Simulation summary

Calculations on the reaction Mg(HCOO)* + Cl* → Mg vacancy + MgCl(HCOO)(g) at a top Mg atom (originally bonded to 5 Cl) on MgCl2(10-14) (1.56 nm² cell) with ωB97M-V//r2SCAN+rVV10 (remark: not checked against measurements) yield a desorption energy of the etching product of 3.35 eV.

With HSE06+D3(BJ)//r2SCAN+rVV10, we obtain for a single Ru adatom on bare Si0.5Ge0.5(100), with buckled dimers (p(2×2)) (incl. any reaction with the surface) (remark: the same calculation in r2SCAN+rVV10 missed its lab check; it reacts with the surface, and a lower structure may well be missing; the program warned about an electronic state) an Eb = E_slab + E_atom − E_slab+atom of 4.15 eV.

With r2SCAN+rVV10, we obtain for the band of the skeletal bend at N bonded to two C and Hf (mixed with the torsion of CH3 bonded to N; Hf-N stretch of N bonded to two C and Hf; one mode per cell) at the reacting site after the step O-Hf(C5H5)(NMe2)2* → O-HfH(C5H5)(NMe2)* + MeN=CH2 (earlier: HfCp(NMe2)3 binds at O-H and loses NMe2 as HNMe2) on α-cristobalite SiO2(101) slab bearing 4.9 single silanols (≡Si-OH) per square nanometer of surface (1.6 nm² surface cell) (remark: the product may have lower forms) a portion of the band attributable to the stated motion of 25 %.

With r2SCAN+rVV10, we obtain for bis(ethylcyclopentadienyl)ruthenium adsorbed on a full inhibitor layer of (dimethylamino)trimethylsilane (bound by SiMe3(NMe2) → SiC5H14N* + ½ H2; 1.9 per nm²) on bare Ru(0001) slab (surface cell area 1.57 nm²) a d_min(H_molecule–H_inhibitor) of 2.06 Å, a vertical distance of the precursor's Ru above the undisturbed layer's highest heavy atom of 2.9 Å and a Bader net charge of the adsorbate of -0.01 e.